Co4CuPt3Ni6 [P1] by HSE06 hybrid DFT (remark: doubtful: it includes the strain energy of another functional's geometry) => E_mix (ref. Co2Pt2Ni3 and Co2Cu2Ni3, both C2/m) -3.115 meV per atom